First-principles data

## Si–C scission (cluster: Si(OH)3-CH3, model for: low-k OSG, etchant: H3PO4, solvent: water), 3 further explicit waters, etchant at 1 mol/L, an alternative to the lowest path found, direct path with no adduct
r²SCAN-D4/SMD//B3LYP-D4 results
remark: this method missed its lab check
free energy of activation ΔG_act (25 °C, max. rise from reactants or any prior minimum): 166.6 kJ/mol

## 3.0×10²¹ cm⁻³ In-doped SiC (polytype 4H, P63mc, C-site dopant fraction 6.25%), periodic array of neutral dopants, site beside 4 Si (hexagonal), at the undoped r2SCAN lattice, site symmetry 3m, no spin-orbit coupling
HSE06 on r²SCAN geometries results
remark: not checked against measurements; another form is close in energy, and other methods may prefer it
change in VBM energy due to doping, with the host atom cores as reference: -0.317 eV
spectral weight retained by the valence band edge: 71 %
In character at the top of the valence band: 0.3 %
VBM exchange splitting ΔEex (minority − majority): 0.009 eV

## BN (F-43m, No. 216), in tension along [100], other stresses relaxed
DFT-r2SCAN results
remark: not checked against measurements; in r2SCAN an instability sets in before the peak
nominal tensile strain at the stress maximum: 45 %

## low-density a-InGaZnO4 model with ρ = 4.75 g·cm⁻³, Ga atom (bonded to 4 O; 3.32 Å from the defect) at an O vacancy (charge +2; the missing O was bonded to 3 In; nearest metals In at 2.2 Å, In at 2.3 Å, In at 2.6 Å, Ga at 3.3 Å and Zn at 3.7 Å)
LAK on r²SCAN geometries results
remark: such values missed their lab check; a learned potential made the glass; includes a lasting rearrangement of the glass
C_Q (e²qQ/h) of ⁷¹Ga: -10.1 MHz

## gas-phase reaction SiHBr3 → SiHBr2 + Br
a collision-limit estimate on PBE0-D3(BJ) results
remark: not checked against measurements
log10 of an upper bound on the high-pressure rate constant in s⁻¹ at 200 °C: -23.2
log10 of an upper bound on the high-pressure rate constant in s⁻¹ at 300 °C: -16.1
log10 of an upper bound on the high-pressure rate constant in s⁻¹ at 400 °C: -11.2

## (100)-oriented orthorhombic Hf0.5Zr0.5O2 on amorphous Al2O3, model's 2 O atoms bonded to two Al in the amorphous Al2O3 in a stack
PBEsol on HSE06 geometries results
remark: atoms' shifts narrowly missed their lab check; one small model of the interface; the alloy is an ordered stand-in; includes this model's interface dipole
mean initial-state O 1s binding-energy shift (relative to the mean line inside the orthorhombic Hf0.5Zr0.5O2): -1.31 eV
lowest initial-state O 1s binding-energy shift (relative to the mean line inside the orthorhombic Hf0.5Zr0.5O2): -1.37 eV
highest initial-state O 1s binding-energy shift (relative to the mean line inside the orthorhombic Hf0.5Zr0.5O2): -1.25 eV

## a free-standing (112) film of 8 cation layers cut from tetragonal (P42/nmc) HfO2, indexed on a 3.6 × 3.6 × 5.2 Å cell, with 1 HCl taken up on each face per 36 Å² cell
PBEsol on r²SCAN+rVV10 geometries results
remark: not checked against measurements; it may have no barrier to the lower form; sensitive to the arrangement of H; only metastable
absolute difference in E_vac between the top and bottom surfaces: 0.01 eV

## near-interface oxygen vacancy in a-SiO2/a-InGaZnO4, 5.9 Å into the amorphous SiO2 from interface 2, total charge 0, reaction: Si-Si + HF → Si-F + H-Si
RPBE + transition-state theory with a kT/h prefactor results
remark: one path at one site in one model; may include a change elsewhere in the stack; not checked against measurements
log10 of the ZPE-corrected reverse rate constant in s⁻¹ at 125 °C: -6.3
log10 of the ZPE-corrected reverse rate constant in s⁻¹ at 400 °C: 1.8

## amorphous SiO2 with 4.1 OH per nm², reaction O-H* + SiH(NMe2)3 → O-Si(NMe2)3* + H2 (first ligand exchange), 1.45 nm² cell
HSE06-D3(BJ)//r²SCAN+rVV10 with a ωB97M-V cluster correction results
remark: r2SCAN+rVV10 missed its lab check on barriers; one patch of a glass that a learned potential made
Ea (from the adsorbed state): 1.86 eV
E(TS) − E(separated reactants): 0.54 eV
back-reaction barrier from the surface-bound products: 2.28 eV

## pristine (100) surface of TiN, reaction [C5H7O2]* + HfCl4 → Cl* + [C5H7O2]HfCl3* at a full inhibitor layer of acetylacetone (enol) (bound by Hacac → C5H7O2* + ½ H2; 3.4 per nm²), less one molecule per cell,, 1.78 nm² cell
optB88-vdW//r²SCAN+rVV10 results
remark: not checked against measurements; in the adsorbed product the ligand only bridges to the surface
reaction energy before product desorption, relative to the separated reactants: -1.38 eV

## atomic O on the Si-terminated tetragonal MoSi2(112) surface, the most weakly bound atom of an adsorbed layer of 4.8 O atoms/nm² (4 per cell), with the others left on the surface, most stable site
rev-vdW-DF2 results
vibrational wavenumber of O in the frozen host (lowest of its three modes): 306 1/cm
median of the three oxygen vibration frequencies in the rigid-lattice approximation: 454 1/cm
O local vibrational mode (LVM) frequency, highest of three, host frozen: 605 1/cm

## gas-phase electron-impact dissociative ionization e + AlH(OSiH3) → AlH⁺ + SiH3O + 2e
PBE0-D3(BJ)//ωB97X-D3(BJ) results
remark: not checked against measurements
reaction threshold energy from thermochemistry at 0 K: 12.40 eV